a single Al adatom on Al(111) with Cu in a quarter of its top layer by transition-state theory on PBEsol with r²SCAN+rVV10's prefactor (remark: not checked against measurements; the added element's arrangement is assumed; the prefactor is assumed, and may be tenfold off) => surface exchange rate per path for the adatom at 25 °C 1.5e+07 s⁻¹, surface exchange rate per path for the adatom at 100 °C 2e+08 s⁻¹, surface exchange rate per path for the adatom at 250 °C 4.1e+09 s⁻¹, surface exchange rate per path for the adatom at 400 °C 2.2e+10 s⁻¹
wurtzite GaN, Ir(Ga) center, charge +1, spin 1/2, about Cs symmetry, nucleus: Ga with 4 N at 1.93 to 1.99 Å, 3.13 Å from the atom with the most spin, mean of 2 alike by DD-PBE0 on HSE06 geometries (remark: the isotropic part lacks core polarization) => gallium-69 contact hyperfine constant -12.9 MHz, b(⁶⁹Ga) (axial hf term, A∥ = a + 2b) 0.90 MHz
bare NiSi(010), in the setting Pnma, whose b is the shortest axis, Nb atom (in Cl3Nb; bonded to 3 Cl, and to 4 Si and 4 Ni of the surface) of reacted NbCl5 (split into Cl3Nb (on Ni and Si), Cl (on Si) and Cl (on Ni and Si)), coverage 0.89 per nm² by PBEsol ΔSCF on r²SCAN+rVV10 geometries (remark: its lab check passed, but had no case like this; the thin slab distorts; the surface is metastable, as it has a lower form; its calibration, in a metal, may not carry over; other products may be lower; less sure for a transition metal in a compound) => binding energy of the Nb 3d5/2 photoemission line (zero at the Fermi level, calibrated using one measured line) 203.43 eV
Ir(111)-(2×2)-O (θ = 1/4, fcc sites), F atom (bonded to Ta; F-Ta 1.88 Å) of intact adsorbed TaF5, θ = 0.98 nm⁻² by PBEsol ΔSCF on r²SCAN+rVV10 geometries (remark: its lab check passed, but had no case like this; a bond of the surface opens) => binding energy of the F 1s photoemission line (zero at the Fermi level, calibrated using one measured line) 683.58 eV